First-principles data

With r2SCAN+rVV10, we obtain for a body-centered cubic W(110)/Ca3WO6(001) stack, fit 3 (remark: this method failed a lab check: work of separation) a separation work of 1.86 J/m².
Calculations on Ta(110) in contact with ZrN(001) with r2SCAN+rVV10 yield an ideal work of separation (W_sep) of 3.32 J/m², an effective work of adhesion min(W_sep, 2γ_metal) of 3.32 J/m², a contact angle θ of 80.8 ° and an interface spacing of 2.19 Å.
With r2SCAN+rVV10, we obtain for a Ba3In2O6(001)/PbZrO3(001) stack a separation work of 2.68 J/m², a minimum interfacial distance of 2.08 Å and a dipole potential step across the interface of -1.02 eV.
With r2SCAN+rVV10, we obtain for a cubic GaN(110)/Bi4Ge3O12(110) stack a separation work of 1.55 J/m², a minimum interfacial distance of 1.86 Å and a dipole potential step across the interface of 0.747 eV.
Calculations on a cubic CdS(111)B/rhombohedral InSe(0001) stack, fit 2 with r2SCAN+rVV10 yield a separation work of 0.416 J/m², a minimum interfacial distance of 2.62 Å and a dipole potential step across the interface of 0.334 eV.
With r2SCAN+rVV10, we obtain for a ScAlN2(010) [wurtzite (10-10)]/triclinic HfZrO4(001) [baddeleyite (001)] stack a separation work of 2.32 J/m², a minimum interfacial distance of 2.01 Å and a dipole potential step across the interface of -1.95 eV.
Calculations on Fm-3m YH2(111) on Fm-3m NiSi2(111), fit 2 with r2SCAN+rVV10 yield a separation work of 1.91 J/m², a minimum interfacial distance of 2.73 Å and a Φ(YH2) − Φ(NiSi2) of -1.84 eV.
With r2SCAN+rVV10, we obtain for a DyH2(111)/VB(010) stack a separation work of 2.98 J/m², a minimum interfacial distance of 1.76 Å and a Φ(DyH2) − Φ(VB) of -0.847 eV.